DFT results

crystal	space group	case	functional	remark	result
RuAl3	P63/mmc	under biaxial strain of +2% in the (11-20) plane, other dimensions fixed	r²SCAN+rVV10	-	density of states N(E) averaged over approximately E_F ± 0.2 eV 0.246 states/eV per atom
La2ScO2	I4/mmm	-	HSE	-	ΔH_f -2.08 eV atom⁻¹
Zr3SiO8	I-42m	-	r²SCAN	-	directionally averaged hole effective mass (harmonic mean) 2.153 mₑ
In2GaBAs4	I-42m	-	r²SCAN	doubtful: the gap is so narrow that the bands may be inverted	CBM effective mass 0.03 mₑ
C6H18Cr2N12	R-3	uniaxial strain ε = +1.6% along [1-100]	PBEsol+DMFT	-	maximum long-time d-shell magnetic moment in the paramagnetic phase 3.100 μ_B; max. d-shell μ_inst 3.255 μ_B
MnFe2Si	Fm-3m	+2% biaxial strain in the (001) plane, other dimensions held	CHGNet 0.3.0 (machine-learned potential)	-	strain energy 8.935 meV atom⁻¹; average in-plane normal stress (+ tensile, − compressive) 7.496 GPa
BaCa2Sn	Cmcm	-	WC	-	density of states N(E) averaged over approximately E_F ± 0.2 eV 0.568 states/eV per atom
IrMn	P4/mmm	+2.4% shear strain between [110] and [001]	WC	-	density of states N(E) averaged over approximately E_F ± 0.4 eV 0.974 states/eV per atom; maximum local spin moment 1.956 μ_B